gas-phase reaction Sn(allyl)2 → Sn(allyl) + allyl | r2SCAN-D4//PBE0-D3(BJ) (remark: not checked against measurements) | bond dissociation enthalpy at 298 K 156.2 kJ/mol
bare W(110), tetrakis(dimethylamido)molybdenum adsorbed on a full inhibitor layer of acetic acid (bound by AcOH → C2H3O2* + ½ H2; 7.4 per nm²), less one molecule per cell,, 1.48 nm² cell | optB88-vdW//r2SCAN+rVV10 (remark: not checked against measurements) | molecular adsorption energy (negative if bound) -0.60 eV
SiH₄/bixbyite-Y₂O₃(111) (clean surface), molecularly adsorbed at 0.52 per nm² | RPBE-D3//r2SCAN+rVV10 (remark: not checked against measurements) | adsorption energy (negative if bound) -0.49 eV
Cl–Ta pair (neutral atoms, isolated), lowest-energy electronic solution found | scalar-relativistic r2SCAN | energy of the next electron configuration found above the lowest (0.3 Å apart) 0.63 eV | energy of the next electron configuration found above the lowest (0.35 Å apart) 0.01 eV | energy of the next electron configuration found above the lowest (0.4 Å apart) 0.04 eV | energy of the next electron configuration found above the lowest (0.45 Å apart) 0.85 eV | energy of the next electron configuration found above the lowest (0.5 Å apart) 0.73 eV | energy of the next electron configuration found above the lowest (0.6 Å apart) 0.27 eV
loss of a C atom from CCHCHC(C)C* to the Ru(10-15) surface, leaving CCHCHCC* + C* | harmonic transition-state theory on optB88-vdW//rev-vdW-DF2 (remark: the same calculation in rev-vdW-DF2 missed its lab check on barriers) | log10 of the forward rate constant in s⁻¹ (200 °C) 1.1 | log10 of the forward rate constant in s⁻¹ (300 °C) 3.3 | log10 of the forward rate constant in s⁻¹ (400 °C) 4.8 | log10 of the backward rate constant in s⁻¹ (300 °C, per site at unit coverages) -5.2
gas-phase dissociation InBr3(SMe2) → InBr2(SMe2) + Br | ωB97M-V//ωB97X-D3(BJ) (remark: not checked against measurements) | bond dissociation energy at 0 K 3.37 eV
low-density a-InGaZnO₄ model with ρ = 5.24 g·cm⁻³, Ga atom (bonded to 4 O; 3.69 Å from the defect) at interstitial H (charge -1; as H on metal; nearest metals Ga at 1.6 Å, Zn at 1.7 Å, In at 3.3 Å, Ga at 3.4 Å and In at 3.4 Å) | HSE06 on r2SCAN geometries (remark: such values missed their lab check; a learned potential made the glass; usually not the lowest form at this charge) | quadrupole coupling C_Q of ⁷¹Ga -16.3 MHz
HfO₂ (Pca2₁) doped with Ce at 18.8% of the cation sublattice, zero stress, single Hf₂₆Ce₆O₆₄ SQS, homogeneous polarization switching via the tetragonal phase | GGA-PBEsol (remark: the same calculation in r2SCAN+rVV10 missed its lab check; real films switch at far lower fields) | intrinsic coercive field from the path's steepest slope (forward) 9.6 MV/cm | intrinsic coercive field from the path's steepest slope (backward) 8.6 MV/cm
H-terminated GaN(0001) apart from the reaction site, reaction AlCl3(g) + NH2* → NH(AlCl2)* + HCl(g) (exchange with a surface group; the two bonds swap partners) at a surface Ga atom, H adatoms at 0.75 per surface atom, one of them on an adjacent Ga, 1.05 nm² cell | r2SCAN+rVV10 (remark: the surface rearranged as it relaxed) | zero-point correction to the adsorption energy before reaction 0.04 eV | zero-point correction to the reaction energy (from the separated reactants to the separated products) -0.16 eV
amorphous Al₂O₃ surface at a coverage of 7.2 OH per nm², C atom (bonded to 3 H and N) of intact adsorbed MeNH2, adsorption density 0.90 nm⁻² | PBEsol ΔSCF on r2SCAN+rVV10 geometries (remark: one small patch, and a learned potential made the glass; the surface is metastable, as it has a lower form) | core-level C 1s binding energy (from the vacuum level of the adsorbate-free surface, calibrated to one measured line) 291.69 eV
cubic RuAl [Pm-3m], hydrogen interstitial migration, highest saddle point along the three-dimensional migration path, H adjacent to 3 Ru and 2 Al | r²SCAN | Bader charge of H -0.57 e | Bader volume of H 4.0 Å³
tetragonal HfSiO₄ [I4₁/amd], point defect Hᵢ, at the global minimum of its migration energy profile | r²SCAN (remark: not checked against measurements) | lowest principal value of the elastic dipole (positive if it expands the crystal) (charge +1, Fermi level at the valence band top) -0.4 eV | middle principal value of the elastic dipole (positive if it expands the crystal) (charge +1, Fermi level at the valence band top) 2.5 eV | highest principal value of the elastic dipole (positive if it expands the crystal) (charge +1, Fermi level at the valence band top) 5.9 eV